Simulation summary

According to GGA-PBEsol, CNTiV in #160 has a density of states within about 0.2 eV of the Fermi level of 0.409 states/eV per atom and a mean Fermi velocity of 4.399 10⁵ m/s. According to r²SCAN, hexagonal yttrium orthoaluminate has a static dielectric constant of 14.7. When YAlO3 (phase not stated) is measured, the static permittivity is 16 (77 K, at 10 GHz). At the GGA-PBEsol level, 2H-indium(III) arsenide shows a lowest optical phonon at the zone centre (negative if imaginary) of 37.11 cm⁻¹. According to HSE06@PBE, a 2D sheet of ordered W0.5Mo0.5S2 (-1% uniaxial strain in its plane, at right angles to a shortest lattice vector) has an electron affinity of 3.71 eV. According to GGA-PBEsol, Na4CuPdF8 in P-1 (+1.6% biaxial strain in the (100) plane, other dimensions held) has a net magnetic moment of 0.07 μB/atom. At the PET-OMat-S (machine-learned potential) level, MgO3Zn2 in #8 (+2.4% uniaxial strain along [100], other dimensions held) shows an energy relative to the unstrained cell of 3.935 meV/atom and a uniaxial stress, positive in tension of 4.207 GPa. According to LDA, Cu2NI in I-4m2 (at 6 GPa) has a density of states within about 0.2 eV of the Fermi level of 0.640 states/eV per atom and a mean Fermi velocity of 3.647 10⁵ m/s. At the HSE06@PBE level, S2SnZn in #160 shows a calculated smallest direct gap of 1.611 eV. At the GGA-PBE level, Cr in Im-3m (remark: doubtful) shows a density of 7.492 g/cm³, a mean distance to the nearest neighbour of 2.465 Å, a lattice constant a of 2.846 Å and a mean distance from the Cr site to its 8 nearest neighbours of 2.465 Å. Measurements on it find a density of 7.19 g/cm³ (wrought metal) and a = 2.884 Å (α cI2). According to r²SCAN, H2Mg2O5Si in #44 has a formation energy of -2.46 eV/atom. According to MACE-MPA-0 (machine-learned potential), ordered PbS0.5Se0.5 in #227 has a formation energy of -0.56 eV/atom. At the GGA-PBE level, perovskite cesium cadmium fluoride shows a lattice constant a of 4.559 Å, a density of 5.299 g/cm³, a mean distance to the nearest neighbour of 2.468 Å, a shortest distance from F to its first shell of neighbours of 2.279 Å and a longest distance from F to its first shell of neighbours of 2.279 Å. Experiment gives it a = 4.465 Å (cubic perovskite) and a density of 5.639 g/cm³ (perovskite (cubic), 298 K, X-ray). At the GGA-PBEsol level, PdSi4Ti in #22 (at 20 GPa) shows a density of states within about 0.2 eV of the Fermi level of 0.535 states/eV per atom. At the GFN1-xTB (tight binding) level, Chevrel-phase Mo6S8Sn (+0.8% uniaxial strain along [0001]) shows a calculated band gap of 0.00 eV. Experiment gives unstrained Mo6S8Sn (Chevrel phase, rhombohedral, R-3) a band gap of 0 eV (a metal, no gap). According to GGA-PBE, AgCu2Ni3Sn2 in #65 (+0.8% biaxial strain in the (100) plane) has a density of states within about 0.4 eV of the Fermi level of 0.518 states/eV per atom, an energy relative to the unstrained cell of 0.771 meV/atom and a mean in-plane stress, positive in tension of 1.096 GPa. According to GW (G₀W₀@PBE), AsFe2IZr2 in #160 (at 2.5 GPa) has a calculated smallest direct gap of 0.386 eV. At the HSEsol level, HfZrN2 in C2/m shows a calculated band gap of 0.00 eV. According to GGA-PBE, tetragonal LaOCl in P4/nmm (-1.5% biaxial strain in the (001) plane) (remark: without LO-TO splitting) has a highest zone-center phonon frequency of 460 cm-1. At the r²SCAN+rVV10 level, Co2Nb in #227 (remark: doubtful: a missing or small moment may come from starting with too little spin, or none) shows a formation energy of -0.01 eV/atom. When Co2Nb (Fd-3m) is measured, the formation enthalpy is -13.7 kcal/mol (298 K). At the r²SCAN level, Fe2Mn2Ni3Pd in #47 (+1.5% uniaxial strain along [010]) shows a net magnetic moment of 2.03 μB/atom. At the GGA-PBE level, CGe3 in #186 (+2.25% biaxial strain in the (0001) plane, other dimensions held) shows a density of states within about 0.2 eV of the Fermi level of 0.143 states/eV per atom, an energy relative to the unstrained cell of 9.467 meV/atom and a mean in-plane stress, positive in tension of 3.934 GPa. According to r²SCAN, NiRuSi4 in #166 (at 5 GPa) has a volume of 13.5 Å³/atom. At the GGA-PBEsol level, Cu3S2Se in #187 (-1.2% uniaxial strain along [0001]) (remark: doubtful) shows a uniaxial stress, positive in tension of -1.876 GPa. According to GGA-PBE, NbSiC2 in P63mc (at 12 GPa) has a change in volume of -5.492 %.